Computed values

r²SCAN predicts that Au5Cu2Pd4 (C2/m, monoclinic) has a states at the Fermi level of 0.41 per eV per atom.
r²SCAN gives FeN3Sr3 (P63/m, hexagonal) a states at the Fermi level of 0.029 per eV per atom.
r²SCAN gives InSnZr4 (P4/mcc, tetragonal) a states at the Fermi level of 0.72 per eV per atom.
r²SCAN predicts that Ni2CuAuZn4 (R-3m) has a states at the Fermi level of 0.37 per eV per atom.